Computed values

1. SnLiSbS4 (Imma): r²SCAN with spin–orbit coupling VB spin splitting 0.00 meV, linear-in-k valence-band spin-splitting parameter 0.00 eV Å, spin splitting ΔCB 0.00 meV, conduction-band spin-splitting constant α 0.00 eV Å
2. PbBaCs2F6 (Fm-3m): r²SCAN with spin–orbit coupling VB spin splitting 0.00 meV, linear-in-k valence-band spin-splitting parameter 0.00 eV Å, spin splitting ΔCB 0.00 meV, conduction-band spin-splitting constant α 0.00 eV Å